Relaxed structures from a DFT study of these cases:
- a Si dangling bond (backed by three N) with P in place of the Si near the interface of SiO2 on Si3N4 (model 2)
- a Si dangling bond (backed by three N) near the interface of SiO2 on Si3N4 (model 2)

They can include metastable forms and reference structures, such as a clean host or a free molecule. Learned potentials proposed many of the starting structures, and made any amorphous part.

A periodic cell (H16N81O72PSi93, charge +2), relaxed in r2SCAN:
263
Lattice="11.3 0 0 0 11.3 0 -0.2279 0.9257 25.4412" pbc="T T T"
Si 1.517 0.645 0.127
O 9.876 2.132 0.112
O 3.107 3.389 0.122
O 10.472 9.247 0.114
H 6.396 5.033 0.219
H 2.416 9.153 0.666
N 7.232 5.19 0.767
O 10.681 6.55 0.816
H 7.538 9.014 0.778
Si 8.712 1.272 0.875
N 2.092 5.828 0.86
O 2.906 0.921 0.98
H 2.616 6.648 1.145
N 0.332 0.144 1.239
N 6.975 8.305 1.218
N 7.342 2.342 1.346
Si 0.217 9.691 1.275
Si 3.095 2.466 1.453
N 9.58 4.235 1.546
N 1.822 9.078 1.486
Si 7.329 6.647 1.642
Si 7.882 3.942 1.78
H 5.668 0.421 1.905
N 1.579 3.002 2.219
Si 1.731 4.818 2.194
Si 10.192 5.747 2.152
Si 6.011 1.774 2.381
N 9.211 0.829 2.5
N 4.489 2.718 2.481
N 5.884 6.695 2.55
Si 5.879 8.39 2.534
N 8.735 6.518 2.74
Si 10.801 0.178 2.753
N 10.807 9.753 2.831
N 4.302 8.922 2.928
N 0.362 5.543 3.041
Si 2.648 9.297 2.988
H 5.362 6.04 3.101
H 2.847 0.362 3.202
H 10.092 9.134 3.182
N 7.488 4.26 3.481
N 2.764 4.883 3.572
N 2.825 10.858 3.812
Si 1.112 2.439 3.875
Si 3.799 3.514 3.923
Si 8.452 1.216 3.992
N 6.789 1.733 3.967
N 0.272 0.934 4.108
N 6.46 8.941 4.105
Si 8.17 5.676 4.158
N 1.945 8.29 4.19
H 0.963 8.544 4.294
Si 1.223 5.077 4.484
N 2.668 2.4 4.596
Si 4.799 8.8 4.613
Si 6.707 3.327 4.708
N 0.355 3.63 4.898
N 9.174 2.453 5.061
N 5.054 3.764 5.065
N 9.562 5.456 5.205
N 7.018 6.425 5.21
N 4.244 7.211 5.183
N 8.84 11.267 5.192
Si 7.315 8.131 5.335
Si 2.581 7.424 5.508
N 8.997 8.237 5.521
Si 3.345 11.142 5.47
Si 10.092 3.845 5.622
Si 0.411 0.266 5.777
N 1.752 5.917 5.808
N 4.245 9.784 5.869
N 11.196 9.904 5.934
Si 9.454 9.841 5.954
Si 5.536 6.703 6.138
N 4.268 1.114 6.226
Si 2.829 2.037 6.249
N 1.967 0.496 6.342
Si 9.2 1.261 6.304
N 7.361 3.778 6.27
Si 9.568 6.787 6.379
N 6.244 8.225 6.707
Si 4.849 3.864 6.82
N 10.765 1.168 6.917
N 2.064 8.035 7.072
Si 0.517 8.809 7.149
N 3.184 3.485 7.159
N 11.011 7.215 7.166
Si 5.324 9.574 7.239
N 5.472 5.454 7.295
Si 1.263 6.458 7.335
N 10.181 3.817 7.427
Si 7.215 5.179 7.37
N 8.789 10.024 7.527
N 6.137 11.059 7.505
Si 5.034 1.064 7.738
N 8.202 1.431 7.664
N 8.581 6.183 7.653
N 5.63 2.655 7.829
Si 7.304 2.842 7.761
Si 10.846 2.373 8.14
Si 7.696 11.15 8.147
H 9.065 9.319 8.199
N 1.143 2.641 8.63
Si 2.37 3.802 8.621
Si 9.287 4.849 8.577
N 0.099 9.527 8.62
H 11.117 10.498 8.573
N 1.819 5.483 8.676
N 4.624 9.354 8.745
N 7.719 4.144 8.755
H 4.148 8.464 8.952
N 4.287 0.801 9.307
H 7.711 10.972 9.571
N 10.375 1.902 9.831
N 10.095 5.28 10.021
Si 4.505 10.512 9.97
N 3.231 3.436 10.143
Si 2.204 6.404 10.074
N 3.69 7.274 10.079
Si 0.736 2.164 10.245
Si 0.039 8.856 10.173
H 4.572 6.838 10.314
N 1.353 7.841 10.414
Si 3.59 1.782 10.54
N 9.735 8.152 10.676
N 1.964 1.156 10.805
N 3.087 10.072 10.94
Si 9.597 6.507 11.088
Si 2.896 8.405 11.136
N 7.865 1.56 11.239
N 0.718 3.533 11.244
N 0.245 10.194 11.174
N 5.773 10.697 11.166
Si 9.519 2.001 11.381
H 7.25 2.355 11.386
P 8.268 8.72 11.399
Si 2.301 3.982 11.531
Si 10.715 4.525 11.52
N 8.632 10.329 11.492
N 2.236 5.631 11.605
O 8.023 6.287 11.61
Si 1.739 10.977 11.576
Si 7.288 11.359 11.765
N 4.437 1.613 12.116
Si 10.192 10.654 12.066
N 9.521 3.521 12.179
N 10.454 1.004 12.44
O 4.629 5.384 12.422
N 10.704 6.059 12.355
Si 5.106 11.365 12.614
N 3.223 7.879 12.721
O 7.036 3.955 12.944
Si 3.25 6.196 12.867
O 2.684 3.375 12.966
N 8.238 8.268 13.068
Si 7.801 6.579 13.253
N 1.575 11.244 13.31
Si 5.729 4.778 13.439
H 3.551 8.521 13.425
N 6.645 11.386 13.397
Si 3.941 2.548 13.52
Si 8.57 3.897 13.544
O 4.067 10.511 13.483
N 10.338 10.173 13.7
O 6.365 6.222 13.934
Si -0.022 11.623 13.856
N 8.867 5.507 14.115
Si 10.407 6.283 14.086
O 4.951 3.601 14.253
Si 9.215 9.084 14.309
Si 2.914 11.285 14.343
O 2.88 5.756 14.374
O 3.493 1.481 14.634
O 8.764 2.798 14.72
O 10.071 7.758 14.744
O 0.318 5.697 14.957
Si 6.921 11.006 15.067
O 8.165 9.921 15.246
O 0.109 0.946 15.304
Si 1.815 5.548 15.58
O 5.604 10.316 15.714
O 2.883 10.536 15.759
O 7.141 1.103 15.882
Si 8.283 2.219 16.177
O 1.868 4.043 16.166
Si 4.252 10.133 16.58
O 2.178 6.649 16.701
Si 10.977 0.887 16.88
O 9.426 1.332 16.921
O 4.048 8.58 16.926
O 7.829 3.521 17.048
O 3.026 2.005 17.329
Si 1.792 3.03 17.429
O 9.015 5.965 17.398
O 0.461 2.121 17.538
O 10.674 8.089 17.529
O 0.059 10.713 17.476
Si 2.96 7.661 17.701
O 4.336 11.062 17.89
Si 7.901 4.886 17.951
O 6.409 5.555 18.065
Si 10.11 6.767 18.307
O 1.802 8.683 18.323
Si 0.25 9.27 18.25
Si 3.758 1.141 18.477
O 0.098 5.867 18.739
O 3.945 6.77 18.673
O 1.83 3.883 18.791
O 4.954 2.066 19.046
Si 5.266 5.943 19.184
O 8.488 4.551 19.417
O 2.708 0.826 19.687
Si 0.848 4.783 19.701
O 9.401 7.294 19.675
O 10.859 9.471 19.727
O 4.703 4.57 19.838
O 8.785 2.103 20.102
Si 4.958 3.065 20.323
O 10.94 3.859 20.316
Si 9.336 3.63 20.431
O 6.033 6.74 20.383
Si 9.874 8.513 20.628
O 1.885 5.455 20.75
O 6.436 11.746 20.773
Si 7.486 1.672 20.98
O 6.438 2.939 20.994
Si 2.941 1.154 21.261
O 3.745 2.589 21.324
O 8.534 9.181 21.258
O 10.785 7.949 21.848
O 8.916 3.998 21.945
O 3.969 11.339 21.864
Si 5.92 6.5 21.99
O 1.525 1.124 22.06
Si 2.672 6.045 22.057
Si 5.559 11.31 22.108
O 4.295 6.254 22.206
O 2.12 7.558 22.176
O 8.168 1.305 22.418
O 6.095 9.841 22.391
Si 7.518 9.098 22.535
O 1.112 9.931 22.54
O 6.63 5.186 22.587
O 6.888 7.607 22.735
Si 0.821 8.358 22.656
Si 7.919 4.416 23.147
Si 0.791 11.4 23.101
O 2.145 5.057 23.234
O 5.871 0.926 23.441
O 10.481 11.541 23.375
Si 7.331 1.563 23.782
O 8.37 9.808 23.759
O 7.255 3.159 23.947
O 8.87 5.181 24.221
O 0.591 8.005 24.209
Si 9.348 10.949 24.425
O 1.042 2.831 24.559
Si 1.565 4.378 24.563
O 1.502 11.6 24.566
N 0.155 5.264 25.071
N 8.24 12.193 25.115
Si 9.867 4.661 25.406
Si 0.432 6.951 25.386

A periodic cell (H16N81O72PSi93, charge -1, net moment 1 μB), relaxed in r2SCAN:
263
Lattice="11.3 0 0 0 11.3 0 -0.2279 0.9257 25.4412" pbc="T T T"
Si 1.513 0.64 0.144
O 9.856 2.12 0.092
O 3.12 3.36 0.12
O 10.497 9.232 0.096
H 6.31 4.98 0.395
N 7.253 5.133 0.738
H 2.418 9.115 0.658
O 10.679 6.526 0.81
Si 8.714 1.27 0.913
N 2.11 5.793 0.866
H 7.655 8.958 0.942
O 2.916 0.912 0.953
N 0.314 0.132 1.228
H 2.612 6.618 1.181
N 6.98 8.248 1.179
Si 0.228 9.677 1.288
N 7.343 2.322 1.351
Si 3.095 2.451 1.479
N 1.829 9.073 1.481
N 9.6 4.209 1.559
Si 7.321 6.589 1.637
Si 7.894 3.924 1.8
H 5.686 0.406 1.922
N 1.57 2.974 2.205
Si 1.741 4.787 2.222
Si 10.2 5.731 2.172
Si 6.011 1.76 2.412
N 9.21 0.817 2.514
N 4.487 2.692 2.496
N 5.848 6.619 2.473
Si 5.868 8.307 2.502
N 8.735 6.493 2.735
Si 10.803 0.169 2.773
N 10.792 9.745 2.814
N 4.311 8.864 2.878
N 0.385 5.561 3.03
Si 2.692 9.341 2.982
H 3.097 0.353 3.102
H 5.359 5.98 3.07
H 10.169 9.093 3.262
N 7.5 4.239 3.489
N 2.764 4.843 3.594
N 2.888 10.899 3.735
Si 1.11 2.409 3.902
Si 8.456 1.215 4.026
N 6.791 1.73 3.983
Si 3.78 3.457 3.984
N 0.253 0.913 4.115
N 6.475 8.902 4.052
Si 8.166 5.663 4.165
N 1.965 8.361 4.2
H 1.009 8.677 4.361
Si 1.219 5.066 4.489
N 2.65 2.347 4.617
Si 4.813 8.8 4.563
Si 6.71 3.332 4.738
N 0.325 3.635 4.856
N 9.192 2.423 5.067
N 5.06 3.754 5.077
N 9.568 5.457 5.196
N 6.999 6.413 5.191
N 4.241 7.225 5.191
N 8.816 11.254 5.211
Si 7.298 8.112 5.307
Si 3.336 11.156 5.425
Si 2.58 7.452 5.5
N 8.972 8.217 5.519
Si 10.082 3.83 5.606
N 1.731 5.948 5.792
N 4.319 9.829 5.792
Si 0.41 11.491 5.768
N 11.117 9.854 5.91
Si 9.398 9.819 5.971
Si 5.533 6.711 6.147
N 4.134 1.15 6.286
Si 9.226 1.252 6.314
N 7.38 3.799 6.276
N 1.947 11.499 6.319
Si 2.599 2.017 6.355
Si 9.565 6.779 6.377
N 6.25 8.241 6.694
Si 4.841 3.874 6.838
N 10.787 1.12 6.938
N 2.052 8.053 7.063
Si 0.501 8.824 7.135
N 3.207 3.592 7.176
N 11 7.221 7.172
Si 5.323 9.611 7.19
N 5.488 5.476 7.311
Si 1.254 6.479 7.325
N 10.197 3.805 7.415
Si 7.215 5.171 7.376
N 8.734 10.005 7.544
N 6.109 11.104 7.491
Si 4.984 1.103 7.721
N 8.216 1.435 7.665
Si 7.304 2.845 7.744
N 8.588 6.171 7.654
N 5.636 2.663 7.834
Si 10.897 2.372 8.116
Si 7.663 11.172 8.135
H 8.968 9.279 8.21
Si 2.395 3.854 8.615
Si 9.295 4.832 8.57
N 0.099 9.539 8.611
H 11.119 10.511 8.559
N 1.144 2.713 8.697
N 1.794 5.524 8.69
N 4.595 9.403 8.701
N 7.732 4.133 8.764
H 4.101 8.524 8.892
N 4.263 0.84 9.319
H 7.657 10.999 9.561
N 10.382 1.917 9.841
Si 4.485 10.55 9.941
N 10.101 5.282 10.022
Si 2.183 6.441 10.075
N 3.673 7.311 10.062
N 3.227 3.474 10.175
Si 0.01 8.864 10.16
Si 0.728 2.21 10.274
H 4.566 6.884 10.265
N 1.337 7.869 10.447
Si 3.574 1.815 10.539
N 9.723 8.163 10.647
N 1.952 1.192 10.834
N 3.074 10.101 10.935
Si 9.598 6.532 11.072
Si 2.885 8.434 11.119
N 7.855 1.572 11.225
N 0.221 10.221 11.152
N 5.743 10.727 11.158
H 7.237 2.37 11.322
N 0.708 3.547 11.318
P 8.158 8.714 11.289
Si 9.509 2.006 11.367
Si 2.293 4.014 11.547
Si 10.697 4.54 11.521
N 8.6 10.326 11.473
Si 1.714 10.993 11.548
N 2.241 5.662 11.612
O 8.04 6.226 11.618
Si 7.273 11.364 11.724
Si 10.15 10.642 12.037
N 4.421 1.646 12.135
N 9.507 3.523 12.182
O 4.637 5.389 12.437
N 10.701 6.073 12.356
N 10.408 0.994 12.451
Si 5.099 11.396 12.596
N 3.25 7.908 12.708
Si 3.264 6.226 12.848
O 2.682 3.428 12.998
O 7.024 3.929 12.98
N 8.222 8.255 13.039
Si 7.81 6.584 13.234
N 1.556 11.24 13.302
H 3.614 8.555 13.39
N 6.638 11.414 13.382
Si 3.926 2.573 13.527
Si 8.571 3.904 13.541
Si 5.731 4.781 13.454
O 4.07 10.545 13.49
N 10.331 10.144 13.674
Si -0.052 11.597 13.824
O 6.377 6.216 13.945
N 8.861 5.503 14.135
Si 10.393 6.288 14.067
Si 9.193 9.053 14.249
O 4.937 3.618 14.285
Si 2.895 11.307 14.319
O 2.891 5.809 14.376
O 3.449 1.508 14.642
O 8.776 2.805 14.733
O 10.07 7.755 14.754
O 0.311 5.703 14.959
Si 6.928 11.004 15.024
O 8.164 9.919 15.216
O 0.078 0.912 15.289
Si 1.812 5.57 15.551
O 5.612 10.318 15.707
O 2.878 10.553 15.746
O 7.15 1.088 15.884
Si 8.282 2.211 16.165
O 1.885 4.067 16.162
Si 4.251 10.146 16.546
O 2.165 6.655 16.706
Si 10.971 0.885 16.857
O 9.425 1.344 16.944
O 4.041 8.594 16.919
O 7.82 3.509 17.059
O 3.036 2.021 17.33
Si 1.794 3.041 17.404
O 9.015 5.963 17.409
O 0.473 2.119 17.5
O 10.675 8.091 17.542
O 0.057 10.722 17.494
Si 2.957 7.67 17.686
Si 7.9 4.878 17.945
O 4.335 11.064 17.873
O 6.409 5.556 18.066
Si 10.111 6.767 18.31
O 1.802 8.69 18.328
Si 0.249 9.276 18.254
Si 3.76 1.139 18.463
O 0.099 5.867 18.749
O 3.948 6.778 18.662
O 1.818 3.875 18.782
O 4.957 2.06 19.04
Si 5.262 5.944 19.178
O 8.483 4.551 19.417
O 2.716 0.816 19.678
Si 0.847 4.776 19.701
O 9.408 7.291 19.683
O 10.862 9.469 19.736
O 4.693 4.566 19.821
O 8.778 2.103 20.099
Si 4.953 3.062 20.313
O 10.934 3.854 20.309
Si 9.328 3.63 20.432
O 6.023 6.735 20.383
Si 9.88 8.51 20.64
O 1.888 5.437 20.754
O 6.436 11.753 20.772
Si 7.483 1.68 20.989
O 6.431 2.945 20.984
Si 2.939 1.143 21.255
O 3.737 2.584 21.309
O 8.532 9.174 21.253
O 8.908 3.993 21.941
O 10.787 7.947 21.858
O 3.978 11.34 21.859
O 1.521 1.1 22.04
Si 5.921 6.494 21.995
Si 2.666 6.025 22.074
Si 5.568 11.315 22.114
O 4.294 6.242 22.202
O 2.114 7.541 22.169
O 8.166 1.31 22.418
O 6.101 9.843 22.378
Si 7.523 9.1 22.544
O 1.118 9.917 22.55
O 6.647 5.186 22.572
O 6.885 7.61 22.723
Si 0.825 8.345 22.682
Si 0.791 11.391 23.112
Si 7.93 4.42 23.167
O 2.151 5.032 23.239
O 5.88 0.929 23.439
O 10.479 11.531 23.359
O 8.383 9.812 23.744
Si 7.345 1.562 23.8
O 7.245 3.159 23.931
O 8.904 5.175 24.206
O 0.609 7.978 24.222
Si 9.358 10.947 24.442
O 1.039 2.815 24.55
Si 1.57 4.36 24.589
O 1.51 11.605 24.555
N 0.159 5.25 25.058
N 8.252 12.188 25.114
Si 9.873 4.651 25.43
Si 0.443 6.927 25.415

A periodic cell (H16N81O72PSi93), relaxed in r2SCAN:
263
Lattice="11.3 0 0 0 11.3 0 -0.2279 0.9257 25.4412" pbc="T T T"
Si 1.517 0.649 0.144
O 9.865 2.132 0.101
O 3.111 3.379 0.125
O 10.489 9.247 0.118
H 6.317 5.016 0.367
H 2.425 9.155 0.684
N 7.243 5.169 0.753
O 10.679 6.543 0.82
Si 8.714 1.282 0.901
N 2.098 5.818 0.866
H 7.633 9 0.93
O 2.909 0.925 0.978
N 0.327 0.145 1.244
H 2.611 6.642 1.167
N 6.979 8.289 1.214
Si 0.226 9.692 1.298
N 7.343 2.34 1.353
Si 3.095 2.467 1.474
N 1.829 9.087 1.502
N 9.592 4.224 1.56
Si 7.313 6.623 1.65
Si 7.888 3.946 1.794
H 5.666 0.428 1.917
N 1.573 3 2.218
Si 1.733 4.817 2.215
Si 10.191 5.743 2.171
Si 6.011 1.778 2.403
N 9.215 0.834 2.511
N 4.491 2.728 2.486
N 5.853 6.661 2.508
Si 5.872 8.349 2.535
N 8.734 6.511 2.745
Si 10.804 0.185 2.773
N 10.8 9.76 2.837
N 4.312 8.905 2.926
N 0.37 5.557 3.045
Si 2.674 9.307 3.009
H 5.351 6.018 3.089
H 10.123 9.126 3.23
H 2.656 0.374 3.276
N 7.493 4.257 3.491
N 2.765 4.888 3.582
N 2.815 10.852 3.83
Si 1.106 2.448 3.89
Si 3.798 3.523 3.937
Si 8.457 1.228 4.012
N 6.792 1.739 3.979
N 0.276 0.939 4.114
N 6.471 8.933 4.099
Si 8.168 5.675 4.167
N 1.955 8.276 4.189
H 0.99 8.57 4.329
Si 1.22 5.081 4.493
N 2.665 2.408 4.597
Si 4.81 8.802 4.603
Si 6.716 3.338 4.731
N 0.35 3.636 4.906
N 9.184 2.444 5.061
N 5.056 3.766 5.072
N 9.568 5.462 5.202
N 7.017 6.427 5.215
N 4.252 7.215 5.197
N 8.843 11.264 5.199
Si 7.315 8.132 5.333
Si 2.592 7.423 5.511
N 8.999 8.24 5.528
Si 3.345 11.143 5.461
Si 10.079 3.842 5.619
Si 0.42 0.27 5.785
N 1.761 5.914 5.817
N 4.256 9.787 5.86
N 11.198 9.906 5.937
Si 9.454 9.843 5.966
N 4.277 1.114 6.217
Si 2.84 2.034 6.249
Si 5.54 6.71 6.152
Si 9.208 1.269 6.302
N 7.357 3.801 6.283
N 1.972 0.505 6.351
Si 9.567 6.784 6.382
N 6.254 8.233 6.715
Si 4.864 3.867 6.829
N 10.767 1.161 6.928
N 2.066 8.035 7.073
N 3.19 3.484 7.162
N 11.012 7.215 7.165
Si 0.52 8.811 7.153
Si 5.327 9.582 7.233
N 5.465 5.467 7.313
Si 1.263 6.461 7.335
N 10.178 3.817 7.429
Si 7.21 5.179 7.378
N 8.79 10.026 7.54
N 6.137 11.065 7.511
Si 5.032 1.072 7.733
N 8.205 1.44 7.66
N 8.581 6.183 7.658
N 5.629 2.656 7.841
Si 7.301 2.853 7.755
Si 10.843 2.375 8.139
Si 7.697 11.162 8.147
H 9.045 9.311 8.21
N 1.138 2.65 8.635
Si 2.37 3.805 8.617
Si 9.283 4.848 8.584
N 0.115 9.525 8.624
H 11.116 10.491 8.577
N 1.818 5.485 8.678
N 4.61 9.368 8.734
N 7.717 4.145 8.768
H 4.131 8.479 8.935
N 4.269 0.805 9.299
H 7.71 10.996 9.571
N 10.373 1.905 9.835
N 10.102 5.279 10.023
Si 4.498 10.522 9.962
N 3.225 3.437 10.146
Si 2.2 6.41 10.074
N 3.687 7.28 10.064
Si 0.732 2.171 10.245
Si 0.018 8.839 10.175
H 4.573 6.849 10.294
N 1.349 7.839 10.428
Si 3.58 1.782 10.53
N 9.731 8.151 10.65
N 1.955 1.16 10.811
N 3.08 10.076 10.939
Si 9.604 6.523 11.086
Si 2.892 8.407 11.121
N 7.861 1.564 11.235
N 0.232 10.192 11.165
N 5.758 10.716 11.162
N 0.715 3.534 11.253
P 8.162 8.704 11.302
Si 9.515 1.994 11.382
H 7.248 2.36 11.376
Si 2.296 3.985 11.53
Si 10.708 4.528 11.515
N 8.61 10.317 11.479
N 2.251 5.631 11.604
O 8.048 6.217 11.622
Si 1.722 10.971 11.559
Si 7.284 11.355 11.745
Si 10.162 10.627 12.048
N 4.422 1.623 12.12
N 9.527 3.511 12.188
N 10.433 0.982 12.44
O 4.644 5.366 12.423
N 10.716 6.056 12.356
Si 5.106 11.378 12.603
N 3.249 7.879 12.706
Si 3.271 6.196 12.849
O 2.674 3.389 12.975
O 7.04 3.915 12.975
N 8.23 8.247 13.043
Si 7.815 6.574 13.24
N 1.567 11.231 13.303
Si 5.741 4.763 13.444
H 3.6 8.524 13.396
N 6.641 11.405 13.391
Si 3.928 2.553 13.517
Si 8.584 3.895 13.549
O 4.073 10.523 13.487
N 10.333 10.144 13.685
Si -0.04 11.592 13.833
O 6.379 6.2 13.937
N 8.871 5.495 14.135
Si 10.405 6.277 14.073
O 4.941 3.598 14.264
Si 9.2 9.046 14.261
Si 2.905 11.288 14.326
O 2.898 5.772 14.37
O 3.466 1.489 14.634
O 8.787 2.793 14.734
O 10.083 7.747 14.749
O 0.323 5.69 14.957
Si 6.932 10.997 15.039
O 8.166 9.907 15.221
O 0.092 0.916 15.29
Si 1.822 5.555 15.557
O 5.613 10.317 15.712
O 2.884 10.541 15.752
O 7.158 1.084 15.887
Si 8.292 2.205 16.172
O 1.89 4.053 16.166
Si 4.256 10.138 16.56
O 2.179 6.649 16.697
Si 10.982 0.879 16.862
O 9.435 1.334 16.942
O 4.05 8.585 16.924
O 7.831 3.505 17.058
O 3.044 2.015 17.336
Si 1.802 3.033 17.415
O 9.019 5.959 17.409
O 0.48 2.112 17.51
O 10.678 8.086 17.538
O 0.068 10.713 17.486
Si 2.963 7.661 17.689
Si 7.906 4.874 17.948
O 4.337 11.058 17.883
O 6.414 5.547 18.068
Si 10.113 6.765 18.311
O 1.807 8.679 18.326
Si 0.255 9.269 18.251
Si 3.766 1.136 18.473
O 0.102 5.866 18.749
O 3.95 6.767 18.663
O 1.824 3.874 18.788
O 4.964 2.055 19.05
Si 5.268 5.938 19.18
O 8.488 4.547 19.42
O 2.718 0.818 19.687
Si 0.852 4.777 19.703
O 9.408 7.292 19.682
O 10.867 9.468 19.732
O 4.702 4.563 19.83
O 8.787 2.101 20.108
Si 4.961 3.06 20.321
O 10.941 3.856 20.318
Si 9.335 3.629 20.437
O 6.029 6.735 20.382
Si 9.882 8.512 20.634
O 1.892 5.444 20.754
O 6.443 11.748 20.78
Si 7.49 1.675 20.992
O 6.44 2.94 20.993
Si 2.946 1.146 21.262
O 3.746 2.584 21.32
O 8.538 9.18 21.258
O 8.915 3.997 21.947
O 10.79 7.951 21.854
O 3.98 11.338 21.866
Si 5.924 6.498 21.992
O 1.529 1.111 22.056
Si 2.671 6.035 22.07
Si 5.57 11.314 22.119
O 4.297 6.249 22.205
O 2.118 7.55 22.177
O 8.172 1.308 22.425
O 6.106 9.844 22.395
Si 7.529 9.1 22.546
O 6.643 5.187 22.578
O 1.12 9.926 22.553
O 6.893 7.61 22.724
Si 0.825 8.353 22.675
Si 0.796 11.397 23.117
Si 7.928 4.422 23.163
O 2.148 5.045 23.24
O 5.88 0.932 23.445
O 10.485 11.538 23.376
Si 7.342 1.565 23.798
O 8.388 9.811 23.754
O 7.252 3.162 23.941
O 8.892 5.183 24.215
O 0.595 7.995 24.219
Si 9.357 10.951 24.444
O 1.04 2.826 24.559
Si 1.565 4.374 24.582
O 1.511 11.608 24.569
N 0.156 5.262 25.067
N 8.25 12.196 25.121
Si 9.868 4.663 25.427
Si 0.434 6.944 25.407
